monoclinic ordered SnS1.5Se0.5 [Pm], 2D form, 1-layer slab; PBE+D3(BJ); mh* (harmonic average over directions): 0.465 m_e
rhombohedral WSO6 [R-3]; LDA; mh* (harmonic average over directions): 2.785 m_e; Voigt–Reuss–Hill shear modulus: 149.4 GPa; VRH-averaged elastic modulus E: 329.5 GPa; highest Γ-point phonon frequency of the simulation cell: 991.0 cm-1; Poisson's ratio (Hill): 0.103; polycrystalline longitudinal sound velocity: 7.076 km/s
monoclinic MgCd4HgS6 [Cm]; AM05; mh* (harmonic average over directions): 0.380 m_e
monoclinic GeC3Si4O16 [C2]; PBEsol (remark: doubtful); mh* (harmonic average over directions): 5.896 m_e
monoclinic Cd2Zn6S6TeSe [Pm]; PBE; mh* (harmonic average over directions): 0.319 m_e
monoclinic Cu2InAlO4 [C2/m]; LDA (remark: doubtful); mh* (harmonic average over directions): 1.976 m_e
BiTeCl [P63mc], sheet, 3 layers; PBE+D3(BJ); mh* (harmonic average over directions): 1.629 m_e
rhombohedral BiInSe3 [R3m], 2D form, 3 layers thick; LDA; mh* (harmonic average over directions): 0.507 m_e